First-principles data

Q: What does hybrid DFT (HSE06) give for the (11-20) face of trigonal Nb2Ru (P-3m1) (6.7 Å thick) (remark: doubtful: it includes the strain energy of another functional's geometry)?
A: The surface energy is 2.72 J/m².

Task: estimate the DFT-PBEsol result for the (010) face of orthorhombic Cs2Se (Fdd2) (14.4 Å thick).
Answer: surface energy 0.07 J/m²

Task: estimate the DFT-PBEsol result for the (100) surface of Pb2AuI7 (P-1) (12.9 Å film).
Answer: surface energy 0.11 J/m²

Task: estimate the DFT-PBEsol result for the (001) surface of BaPtAl2 (Cmcm) (3.7 Å film).
Answer: surface energy 1.13 J/m²

Q: What does DFT-PBEsol give for the (11-20) face of Ti2GaC MAX phase (P63/mmc) (6.1 Å thick)?
A: The surface energy is 2.58 J/m².

Task: estimate the DFT-PBEsol result for the (110) face of orthorhombic ordered Hf0.5Ti0.5Si2 (F222) (4.2 Å thick).
Answer: surface energy 2.14 J/m²

Q: What does r2SCAN+SOC give for the (100) face of tetragonal MoRh4Pt4 (I4/mmm) (16.3 Å thick) (remark: doubtful: it includes the strain energy of another functional's geometry)?
A: The surface energy is 2.51 J/m².

Task: estimate the HISS result for the (0001) face of rhombohedral Ta5Mo2 (R-3m) (19.5 Å thick) (remark: doubtful: it includes the strain energy of another functional's geometry).
Answer: surface energy 3.88 J/m²

Q: What does MACE-MPA-0 (machine-learned potential) give for the (311) face of fluorite-type NiSi2 (19.5 Å thick)?
A: The surface energy is 1.36 J/m².

Task: estimate the DFT (LDA) result for the (10-10) face of C14 Laves phase ScTc2 (P63/mmc) (9.0 Å thick) (remark: doubtful: it includes the strain energy of another functional's geometry).
Answer: surface energy 2.60 J/m²

Task: estimate the MACE-MPA-0 (machine-learned potential) result for the (100) face of tetragonal BaZn2AlGe (I4mm) (13.3 Å thick).
Answer: surface energy 0.68 J/m²

Q: What does hybrid DFT (HSE06) give for the (10-11) surface of Mg2Hf2Pt3 (R-3m) (3.9 Å film) (remark: doubtful: it includes the strain energy of another functional's geometry)?
A: The surface energy is 1.74 J/m².

Task: estimate the HISS result for the (101) face of tetragonal Fe2Pt3Ni (P4/mmm) (10.4 Å thick) (remark: doubtful: it includes the strain energy of another functional's geometry).
Answer: surface energy 1.74 J/m²

Task: estimate the hybrid DFT (HSE06) result for the (10-10) face of hexagonal ScAg3Zn2 (P63/mmc) (3.9 Å thick) (remark: doubtful: it includes the strain energy of another functional's geometry).
Answer: surface energy 1.04 J/m²

Q: What does r2SCAN+rVV10 give for the (10-10) surface of NiCu2Zn3 (P-3m1) (7.1 Å film)?
A: The surface energy is 1.78 J/m².

Task: estimate the SevenNet-l3i5 (machine-learned potential) result for the (100) face of tetragonal Sr2CuO2ClI (I4mm) (5.9 Å thick).
Answer: surface energy 0.71 J/m²

Q: What does PET-OMat-S (machine-learned potential) give for the (11-20) face of rhombohedral SrNiAl2 (R3m) (4.2 Å thick)?
A: The surface energy is 0.91 J/m².

Task: estimate the DFT-PBEsol result for the (100) face of orthorhombic ZrTa2C (Cmmm) (4.8 Å thick).
Answer: surface energy 2.40 J/m²

Task: estimate the hybrid DFT (HSE06) result for the (001) face of monoclinic Mg2IrZn2 (C2/c) (13.2 Å thick) (remark: doubtful: it includes the strain energy of another functional's geometry).
Answer: surface energy 1.19 J/m²

Q: What does DFT (LDA) give for the (100) face of monoclinic Tl5BiTe4 (C2/m) (9.6 Å thick) (remark: doubtful: it includes the strain energy of another functional's geometry)?
A: The surface energy is 0.22 J/m².

Task: estimate the MACE-MPA-0 (machine-learned potential) result for the (100) face of monoclinic Ti4CO5 (C2/m) (6.1 Å thick).
Answer: surface energy 0.90 J/m²

Q: What does DFT (r2SCAN) give for the (10-10) face of hexagonal Al2O3 (P63/mmc) (5.2 Å thick)?
A: The surface energy is 1.41 J/m².
Experiment gives Al2O3 (phase not stated) a mean surface energy of 0.905 J/m² (polycrystal).

Task: estimate the MACE-MPA-0+D3(BJ) (machine-learned potential) result for the (010) face of monoclinic Ba2GeO2S2 (P21/m) (15.3 Å thick).
Answer: surface energy 0.65 J/m²

Q: What does HISS give for the (100) face of monoclinic Au6In2Sn (C2/m) (6.5 Å thick) (remark: doubtful: it includes the strain energy of another functional's geometry)?
A: The surface energy is 0.82 J/m².

Q: What does DFT-PBEsol give for the (110) face of tetragonal V2NiCu (P4/mmm) (7.0 Å thick)?
A: The surface energy is 2.67 J/m².

Task: estimate the DFT-PBEsol result for the (100) face of tetragonal WMnNi2 (I4/mmm) (7.1 Å thick).
Answer: surface energy 2.88 J/m²

Q: What does PET-OMat-S (machine-learned potential) give for the (100) face of tetragonal In2AlAs2Sb (I-4m2) (8.6 Å thick)?
A: The surface energy is 0.44 J/m².

Q: What does DFT (LDA) give for the (110) surface of Mg2CdN2 (I4/mmm) (6.6 Å film) (remark: doubtful: it includes the strain energy of another functional's geometry)?
A: The surface energy is 0.90 J/m².

Task: estimate the SevenNet-l3i5 (machine-learned potential) result for the (10-10) face of rhombohedral CoNi2Zn (R-3m) (3.6 Å thick).
Answer: surface energy 1.63 J/m²

Task: estimate the hybrid DFT (HSE06) result for the (110) face of cubic TiMo2Al (F-43m) (4.4 Å thick) (remark: doubtful: it includes the strain energy of another functional's geometry).
Answer: surface energy 2.31 J/m²

Q: What does hybrid DFT (HSE06) give for the (11-20) face of hexagonal SrMgGa4 (P-6m2) (11.0 Å thick) (remark: doubtful: it includes the strain energy of another functional's geometry)?
A: The surface energy is 0.73 J/m².

Task: estimate the DFT (r2SCAN) result for the (110) surface of Ca5RhPd4 (P4/mmm) (9.9 Å film).
Answer: surface energy 0.88 J/m²